Calculated properties

Crystal, Symmetry, Case, Functional, Remark, Workfunction [eV]
Nb2CS2, -, "C-site N (N_C) in a sheet, with 25% nitrogen", r2SCAN, -, 5.8
In2SbBi, "P4mm, #99", "nanosheet, layer count 2", r2SCAN+D3(BJ), -, 4.9
LaPt2Si2, "P4/nmm, #129", "(110)-oriented surface, slab thickness = 4.3 Å", PBEsol, -, 4.0
ZrCuSiP, "P4/nmm, #129", "(100)-oriented surface, slab thickness = 3.6 Å", PBEsol, -, 4.7
rock-salt lutetium monobismuthide, "Fm-3m, #225", "(001)-oriented surface, slab thickness = 15.6 Å", PBE, -, 4.0
PdAu, -, "(110) film, about 10 Å thick ({100} on the underlying cubic axes)", PBE, -, 5.4
SrBiS2F, -, "As substituting for S (4-fold site) in a sheet, 25% As", WC, doubtful, 5.3
BiSbTe3, -, "Sb-site Si (Si_Sb) in a sheet, +0.8% in-plane biaxial strain, 14.3% Si doping", WC, -, 4.9
AlCu, "C2/m, #12", "(100)-oriented surface, slab thickness = 7.6 Å", PBEsol, -, 4.6
CoRh, "P4/mmm, #123", "(110)-oriented surface, slab thickness = 7.5 Å", LDA, -, 5.0
TiMoRe2, "Fm-3m, #225", "(110)-oriented surface, slab thickness = 8.8 Å", PBEsol, -, 4.4
HfTiSi, "Cmcm, #63", "(001)-oriented surface, slab thickness = 4.3 Å", PBEsol, -, 3.8
GaAl, "C2/m, #12", "(100)-oriented surface, slab thickness = 14.2 Å", PBEsol, -, 4.2
Sc3RuC4, Immm, "(100) surface, 6.6 Å film", r2SCAN, -, 3.5
TiTaGe2Si2, "C2, #5", "(100)-oriented surface, slab thickness = 8.5 Å", PBE, -, 4.4
TiSTe, "P3m1, #156", "nanosheet, layer count 2", r2SCAN+D3(BJ), -, 5.2